Crystal & Space group & System & Functional & Remark & Computed bandgap [eV] \\
\hline
Cu2SiSe3 & P21/c & +0.75% biaxial strain in the (001) plane & r²SCAN & doubtful: the k-points may have missed a band edge, or a crossing of bands & 1.2 \\